DFT results

Task: estimate the r²SCAN+rVV10 result for BaCu2O3 [I41/amd].
Answer: ΔEf -1.54 eV per atom

Q: What does r²SCAN+rVV10 give for Ca₇Sb₃ON [I4mm]?
A: The ΔEf is -1.64 eV per atom.

Q: What does HSE06 hybrid DFT give for InCuI₂ [I4/mcm]?
A: The average volume per atom is 31.8 A^3/atom.

Task: estimate the r²SCAN+U+rVV10 result for dittmarite-type KMnPO₄·H₂O.
Answer: average volume per atom 11.3 A^3/atom

Task: estimate the r²SCAN+rVV10 result for LaBeSiSb [P4/nmm].
Answer: ΔEf -0.58 eV per atom

Task: estimate the r2SCAN meta-GGA result for Ti₂P [P6̄2m].
Answer: ΔEf -1.15 eV per atom

Task: estimate the PBEsol+DMFT at 600 K with a fixed double counting result for Sn₄Mn₆HfAs₂ [P6/mmm] (double counting: fixed, kelvin: 600).
Answer: DMFT magnetic-ion character of the band-edge states (lesser of the two edge values, 0 if there is no gap or a broad band defines it) 0.0 %

Task: estimate the DFT (PBE) result for Ni₁₂NaB₆ [R3̄m].
Answer: theoretical density 6.81 g/cm³, formation energy with respect to competing phases 16 meV per atom, E_coh 5.29 eV per atom and DOS(EF) 0.51 per eV per atom

Q: What does r2SCAN meta-GGA give for HfZrO4 [R-3m]?
A: The net magnetization is 0.00 Bohr magnetons per atom.

Q: What does HSE06 hybrid DFT give for MoNbO₅ [P1̄]?
A: The theoretical VBM–CBM gap is 1.61 eV.

Q: What does r2SCAN meta-GGA give for ZrLiRbF₆ [P4/nmm]?
A: The net magnetization is 0.00 Bohr magnetons per atom.

Task: estimate the r2SCAN meta-GGA result for Ni₂CoV [I4/mmm] (spin-restricted).
Answer: theoretical density 8.77 g/cm³, E_coh 4.77 eV per atom and DOS(EF) 1.17 per eV per atom